Computed values

Q: What does scalar-relativistic CCSD(T) give for an isolated pair of neutral Si atoms (lowest electronic state found, classical scattering by the repulsive part of the potential, by centre-of-mass energy) (remark: not checked against measurements)?
A: The transport cross section at 100 eV is 2.73 Å², the transport cross section at 300 eV is 1.46 Å², the transport cross section at 1000 eV is 0.677 Å² and the transport cross section at 3000 eV is 0.268 Å².

Q: What does scalar-relativistic r²SCAN give for an isolated pair of neutral F and Re atoms (lowest electronic state found, classical scattering by the repulsive part of the potential, by centre-of-mass energy) (remark: not checked against measurements)?
A: The transport cross section at 100 eV is 2.91 Å², the transport cross section at 300 eV is 1.82 Å², the transport cross section at 1000 eV is 0.980 Å² and the transport cross section at 3000 eV is 0.485 Å².

Q: What does scalar-relativistic ωB97M-V give for an isolated system of one neutral phosphorus atom and one neutral krypton atom (vs. E_cm, classical scattering on the repulsive part of V(r), lowest state found) (remark: not checked against measurements)?
A: The transport cross section at 100 eV is 3.96 Å², the transport cross section at 300 eV is 2.25 Å², the transport cross section at 1000 eV is 1.07 Å² and the transport cross section at 3000 eV is 0.502 Å².

Task: estimate the scalar-relativistic LDA result for an isolated system of one neutral lithium atom and one neutral vanadium atom (vs. E_cm, classical scattering on the repulsive part of V(r), lowest state found) (remark: not checked against measurements).
Answer: transport cross section at 100 eV 1.52 Å², transport cross section at 300 eV 0.734 Å², transport cross section at 1000 eV 0.294 Å² and transport cross section at 3000 eV 0.106 Å²

Q: What does scalar-relativistic Hartree-Fock give for an isolated system of one neutral selenium atom and one neutral thallium atom (vs. E_cm, classical scattering on the repulsive part of V(r), lowest state found) (remark: not checked against measurements)?
A: The transport cross section at 100 eV is 5.11 Å², the transport cross section at 300 eV is 3.31 Å², the transport cross section at 1000 eV is 1.90 Å² and the transport cross section at 3000 eV is 1.04 Å².

Q: What does scalar-relativistic PBE0 give for an isolated system of one neutral phosphorus atom and one neutral copper atom (vs. E_cm, classical scattering on the repulsive part of V(r), lowest state found) (remark: not checked against measurements)?
A: The transport cross section at 100 eV is 2.89 Å², the transport cross section at 300 eV is 1.76 Å², the transport cross section at 1000 eV is 0.910 Å² and the transport cross section at 3000 eV is 0.426 Å².

Task: estimate the scalar-relativistic r²SCAN result for an isolated pair of neutral He and Rh atoms (lowest electronic state found, classical scattering by the repulsive part of the potential, by centre-of-mass energy) (remark: not checked against measurements).
Answer: transport cross section at 100 eV 1.50 Å², transport cross section at 300 eV 0.790 Å², transport cross section at 1000 eV 0.333 Å² and transport cross section at 3000 eV 0.119 Å²

Task: estimate the scalar-relativistic LDA result for an isolated system of one neutral helium atom and one neutral cadmium atom (vs. E_cm, classical scattering on the repulsive part of V(r), lowest state found) (remark: not checked against measurements).
Answer: transport cross section at 100 eV 1.66 Å², transport cross section at 300 eV 0.828 Å², transport cross section at 1000 eV 0.346 Å² and transport cross section at 3000 eV 0.127 Å²